Calculated properties

- MoN in Pnma, vacancy-assisted bismuth migration, on Mo's site, paired with a vacancy of Mo, axes b < c < a: r2SCAN (remark: a structure wasn't relaxed in its final electronic state) Bader charge of Bi (in the lowest state) 1.49 e, magnetic moment of Bi (in the lowest state) 0 μB, relaxation volume (in the lowest state) 6.8 Å³, shortest Bi-N distance (in the lowest state) 2.24 Å, shortest Bi-Mo distance (in the lowest state) 2.76 Å
- zinc-blende InP in F-43m, Bi on In's site, charge +2, atom: Bi with 4 P at 2.62 Å, part of the defect: r2SCAN Bader charge of Bi (ground state) 0.78 e